Formula & System & Theory & Remark & ¹¹⁵In C_Q [MHz] \\
\hline
amorphous InGaZnO4 & In atom (bonded to 6 O; 3.88 Å from the defect) at interstitial H (charge +1; as a hydroxyl; nearest metals Ga at 2.5 Å, In at 2.7 Å, In at 2.8 Å, Ga at 3.1 Å and In at 3.1 Å) & LAK on r2SCAN geometries & such values missed their lab check, which had only other elements; a learned potential made the glass; the sign means little, as η is near 1 & 115 \\